Simulation summary

RPBE//rev-vdW-DF2 predicts that SiH2N(CH3)2 adspecies on the Si termination of C54 TiSi2(111) (remark: the same calculation in rev-vdW-DF2 missed its lab check) has a formation energy w.r.t. CH4(g) + NH3(g) + SiH4(g) + H2(g) of 1.77 eV.